| Compound | Symmetry | Case | Theory | Remark | Result |
|---|---|---|---|---|---|
| WTiSi2 | Pmn21 | - | PBEsol | - | DOS within ~0.2 eV of E_F 0.484 states/eV per atom |
| AuCu4 | I4/mmm | - | r2SCAN | - | DOS within ~0.2 eV of E_F 0.283 states/eV per atom |
| TaH2(111) slab | Fm-3m | 5.2 Å thin film | TM | - | DOS within ~0.2 eV of E_F 0.536 states/eV per atom |
| Sc4SiPS2(100) slab | I-4m2 | 10.5 Å thin film | HISS | doubtful | DOS within ~0.2 eV of E_F 0.204 states/eV per atom |
| LaNi2SbN | Cmcm | - | r2SCAN | - | DOS within ~0.2 eV of E_F 0.643 states/eV per atom |
| WSTe | F-43m | (110) surface, 9.0 Å film | r2SCAN+D3(BJ) | - | DOS within ~0.2 eV of E_F 0.381 states/eV per atom |
| Pt2Ni3Al5 | P2/m | (110) surface, 10.9 Å film | HSE06 | - | DOS within ~0.2 eV of E_F 0.322 states/eV per atom |
| SrZn2InGa | I4mm | (100) surface, 4.4 Å film | HSE12s | - | DOS within ~0.2 eV of E_F 0.530 states/eV per atom |
| TiNi2Cu(001) slab | Pmmn | 13.1 Å thin film | HLE17 | - | DOS within ~0.2 eV of E_F 0.708 states/eV per atom |
| LaYS2 | R-3m | - | r2SCAN+SOC | - | DOS within ~0.2 eV of E_F 0.494 states/eV per atom; mean Fermi speed 6.439 10⁵ m/s |
| Pd8AuIn2(001) slab | C2/m | 6.0 Å thin film | r2SCAN | - | DOS within ~0.2 eV of E_F 0.709 states/eV per atom |
| LaCo2Zn5(010) slab | Immm | 10.8 Å thin film | HSE06 | - | DOS within ~0.2 eV of E_F 0.407 states/eV per atom |
| AgCu2Sn4 | - | film with its surfaces parallel to the (10-11) planes, around 7 Å in thickness, indices relative to the ordered structure's axes | optPBE-vdW | - | DOS within ~0.2 eV of E_F 0.433 states/eV per atom |
| YbZnPb(10-10) slab | P63mc | 4.1 Å thin film | LDA | doubtful | DOS within ~0.2 eV of E_F 0.633 states/eV per atom |
| Mn(0001) slab | P63/mmc | 4.0 Å thin film | LDA | - | DOS within ~0.2 eV of E_F 1.289 states/eV per atom |
| Co3PdNi2(11-20) slab | P-6m2 | 7.6 Å thin film | HSE06 | - | DOS within ~0.2 eV of E_F 0.214 states/eV per atom; spin polarization around the Fermi energy 3.42 % |